DFT results

PbMnCa (space group P4/nmm)
functional: PBEsol
remark: not the ground state
mean atomic volume: 24.8 A^3/atom

β-germanium nitride (space group P6_3/m), +1% biaxial strain in (0001), no Poisson relaxation
functional: PBEsol
remark: doubtful
directionally averaged hole effective mass (harmonic mean): 4.316 m_e

Cu3Ga (space group Pm-3m)
functional: PBE
E_f: -0.09 eV per atom

Cd2PCl, 2D slab, uniaxially strained in-plane by +2.4%, normal to a shortest lattice vector
functional: PBE+D3
remark: doubtful
ionisation energy: 4.43 eV

Ge5Si11 (space group Pm), +1% biaxial strain in the (001) plane
functional: r2SCAN
directionally averaged hole effective mass (harmonic mean): 0.185 m_e
strain energy per atom: 2.720 meV per atom
average in-plane normal stress (+ tensile, − compressive): 2.132 GPa

ordered TiSi0.5Ge0.5 (space group P-6m2), biaxially strained by -1.6% in the (0001) plane
functional: r2SCAN
mean atomic volume: 17.2 A^3/atom

zinc-blende germanium carbide (space group F-43m)
functional: PBEsol
calculated Eg^dir: 3.386 eV

AgF2H (space group R-3m)
functional: revTPSS
E_f: -1.11 eV per atom

NbMoTiVSi4 (space group Pmm2), -2.4% biaxial strain in the (010) plane
functional: PET-MAD-S 1.6 (machine-learned potential)
strain energy per atom: 10.10 meV per atom
average in-plane normal stress (+ tensile, − compressive): -5.418 GPa

TlInP2 (space group R3m)
functional: PBE
unit-cell edge length a: 4.268 Å
c: 20.90 Å
mass density: 5.757 g/cc
average nearest-neighbor distance ⟨dNN⟩: 2.598 Å
shortest bond length from P to its first coordination sphere: 2.582 Å
distance from P to its farthest first-shell neighbor: 2.646 Å

Mg2LaKO4 (space group P4/mmm), biaxially strained by -1.5% in the (001) plane
functional: PBEsol
strain energy per atom: 6.935 meV per atom
average in-plane normal stress (+ tensile, − compressive): -5.018 GPa

Sc2GaN3 (space group P3m1)
functional: LDA
electron band mass: 0.32 m_e

ReMo3S8 (space group Imm2)
functional: LDA
E_f: -1.11 eV per atom

ZnSnO3 (space group R3c), -2.4% biaxial strain in the (0001) plane
functional: PW91
electron band mass: 0.19 m_e

InKPI (space group R3m)
functional: PBEsol
mean atomic volume: 30.0 A^3/atom

GeBiSbTe4 (space group I-4m2)
functional: PBEsol
remark: without LO-TO splitting
highest optical phonon frequency at Γ: 110 cm⁻¹

lead zirconate (space group Amm2), P = 3 GPa
functional: PET-OMat-S (machine-learned potential)
lowest zone-center optical phonon frequency (negative if imaginary): -66.09 cm⁻¹

CuAu-ordered InGaSb2 (space group P-4m2), +1% biaxial strain in the (001) plane
functional: LDA
strain energy per atom: 1.436 meV per atom
average in-plane normal stress (+ tensile, − compressive): 0.720 GPa

Ni3Eu2Ge2 (space group Pmma)
functional: PBE+U
E_f: -0.46 eV per atom

AlGaO3 (space group R-3), [0001] axis strained uniaxially by +2.4%
functional: PBE
unit-cell edge length a: 4.912 Å
c: 13.73 Å
mass density: 5.025 g/cc
average nearest-neighbor distance ⟨dNN⟩: 1.906 Å
shortest bond length from Ga to its first coordination sphere: 1.941 Å
distance from Ga to its farthest first-shell neighbor: 2.148 Å

TiSi3O8 (space group C2)
functional: HSE06
calculated VBM–CBM gap: 6.16 eV

Mo2W2ZrHf (space group Imm2), P = 9 GPa
functional: TPSS
D(E) averaged from about 0.2 eV below to about 0.2 eV above EF: 0.470 states/eV per atom

ReMoSe4 (space group P-6m2)
functional: vdW-DF
D(E) averaged from about 0.2 eV below to about 0.2 eV above EF: 0.567 states/eV per atom
degree of spin polarisation around EF: 18.57 %
max. atomic spin moment ms: 0.420 μ_B

VHfS4 (space group C2/m), non-spin-polarized
functional: PBE
remark: doubtful: it includes the strain energy of another functional's geometry
energy difference E − EFM (reference initialized as FM): 126.5 meV per V atom